First-principles data

formula, space group, case, method, remark, result
Ir single atom + V_S(top) in free-standing 1H-WS2 monolayer, -, -, RPBE on r2SCAN+rVV10 geometries, the same calculation in r2SCAN+rVV10 missed its lab check, "binding energy (at its deepest site, against the free atom, positive if bound) 4.47 eV; energy relative to the free atom (at the transition state for passing through) 0.52 eV; energy relative to an adatom on the pristine sheet (at its deepest site) -2.41 eV; energy relative to an adatom on the pristine sheet (at the transition state for passing through) 2.58 eV"
AlNi, "Pm-3m, #221", "N-O pair (N off-centre on a vacant Ni site and O off-centre on a vacant Ni site), isostructural with CsCl, 108 atomic sites per supercell", PBEsol on rescaled r2SCAN geometries, "not checked against measurements; may include binding to the vacancies beside the guests; the two sharing one site, which wasn't tried, may be lower; the interaction reaches far, so further shells and periodic images may matter", "binding energy (of the most stable configuration found, positive if they attract) 1.249 eV"
Cu, "Fm-3m, #225", "F-P pair (F on Cu's site and P on Cu's site), supercell of 108 sites, pair distance 3.93 Å, ideal sites 4.37 Å apart, 2 shared host neighbours", r2SCAN, this method missed its lab check on indium's pairs in Cu and Ag, binding energy (positive if they attract) -0.010 eV
one Mg atom on free-standing monolayer GaSe with one Se vacancy in the upper face, -, -, rev-vdW-DF2 on r2SCAN+rVV10 geometries, the same calculation in r2SCAN+rVV10 missed its lab check, "binding energy (at its deepest site, against the free atom, positive if bound) 1.48 eV; energy relative to the free atom (at the transition state for passing through) 0.06 eV; energy relative to an adatom on the pristine sheet (at its deepest site) -1.29 eV; energy relative to an adatom on the pristine sheet (at the transition state for passing through) 0.25 eV"
"single Rh atom on S-deficient freestanding monolayer 1H-WS2, two neighbouring S atoms removed from the top surface", -, -, HSE06+rVV10 on r2SCAN+rVV10 geometries, the same calculation in r2SCAN+rVV10 missed its lab check, "binding energy (at its deepest site, against the free atom, positive if bound) 4.69 eV; energy relative to the free atom (at the transition state for passing through) -0.74 eV; energy relative to an adatom on the pristine sheet (at its deepest site) -2.31 eV; energy relative to an adatom on the pristine sheet (at the transition state for passing through) 1.65 eV"
"one Ti atom on free-standing pristine graphene, at 6% biaxial tension", -, -, rev-vdW-DF2 on r2SCAN+rVV10 geometries, the same calculation in r2SCAN+rVV10 missed its lab check, "binding energy (at its deepest site, against the free atom, positive if bound) 2.46 eV; energy relative to the free atom (at the transition state for passing through) 1.86 eV"
single Co atom on freestanding 1T-PtS2 monolayer with one S vacancy in the top S layer, -, -, RPBE on r2SCAN+rVV10 geometries, the same calculation in r2SCAN+rVV10 missed its lab check, "binding energy (at its deepest site, against the free atom, positive if bound) 3.23 eV; energy relative to the free atom (at the transition state for passing through) -1.14 eV; energy relative to an adatom on the pristine sheet (at its deepest site) -1.50 eV; energy relative to an adatom on the pristine sheet (at the transition state for passing through) 0.59 eV"
one Ni atom on free-standing pristine monolayer 1T-ZrS2, -, -, r2SCAN+rVV10, this method missed its lab check, "binding energy (at its deepest site, against the free atom, positive if bound) 4.50 eV; energy relative to the free atom (at the transition state for passing through) -1.96 eV; energy relative to bulk Ni (at its deepest site) 0.34 eV; energy relative to bulk Ni (at the transition state for passing through) 2.89 eV"